Calculated properties

compound & space group & case & method & remark & result \\
\hline
orthorhombic Ag1 Au3 Ti2 & Imma, no. 74 & - & DFT-PBEsol & - & calculated band gap 0.00 eV \\
orthorhombic Ge2 Sn1 Zr5 & Fmmm, no. 69 & substitutional gallium on the tin site (GaSn), 1 in 4 & r2SCAN-L & - & density of states within about 0.4 eV of the Fermi level 0.974 states/eV per atom \\
monoclinic Ag2 As2 Cs3 K1 & Pm, no. 6 & - & optB86b-vdW & - & volume 34.3 Å³/atom \\
rhombohedral Au1 Ni1 Sn6 & R-3, no. 148 & (10-10)-oriented surface, 3.7 Å film & DFT-HSE06 & doubtful: it includes the strain energy of another functional's geometry & surface energy 0.47 J/m2 \\
hexagonal Hg1 Rb6 S4 & P6_3mc, no. 186 & - & DFT-PBEsol & - & calculated widest gap near the Fermi level 1.676 eV; calculated gap between filled and empty levels 1.676 eV \\
monoclinic As1 Ru1 Sb1 & P2_1/c, no. 14 & - & MACE-MPA-0 (machine-learned potential) & - & bulk modulus 127 GPa \\
kesterite-type Cu2ZnGeTe4 & - & substitutional iridium on the copper site (IrCu) (site 2 of 2), 1 in 8 & SCAN+rVV10 & doubtful: it includes the strain energy of another functional's geometry & substitution energy 1.42 eV \\
InGa4Te7 & Pmn21 & - & DFT-HSE06 & doubtful: the run may have ended in a false, metastable or unconverged electronic or spin state & energy of formation -0.36 eV/atom \\
BeZnS2 & Cm & (11-20) surface, 5.4 Å film & MS1 & - & ionization energy 6.43 eV \\
tetragonal Si9 Sn1 & I-4, no. 82 & substitutional gallium on the tin site (GaSn), 1 in 4 & DFT-HSE06 & - & calculated widest gap near the Fermi level 1.072 eV; calculated gap between filled and empty levels 0.000 eV \\
Mg4AgIn5 & P4/mmm & (110) surface, 6.8 Å film & HSE03 & doubtful & density of states within about 0.2 eV of the Fermi level 0.415 states/eV per atom \\
RbTlI2 & R-3m & (10-10) surface, 4.3 Å film & DFT-r2SCAN & - & mean distance to the nearest neighbour 3.349 Å; distance between the film's outermost nuclei 4.399 Å; shortest distance between two atoms 3.111 Å \\
Nb3TeCl7 & P-3m1 & sheet, 1 layer & r2SCAN+D3(BJ) & - & cleavage energy 0.26 J/m2 \\
rhombohedral C1 Hf2 In1 & R3m, no. 160 & (11-20)-oriented surface, 9.8 Å film & DFT-r2SCAN & - & surface energy 2.28 J/m2 \\
PdNiIn2Bi & P3m1 & neutral Ni interstitial, 30-atom cell & AM05 & - & density of states within about 0.4 eV of the Fermi level 0.493 states/eV per atom \\
orthorhombic Ba1 Si1 & Pnma, no. 62 & (010)-oriented surface, 4.1 Å film & DFT-r2SCAN & - & density of states within about 0.2 eV of the Fermi level 0.923 states/eV per atom \\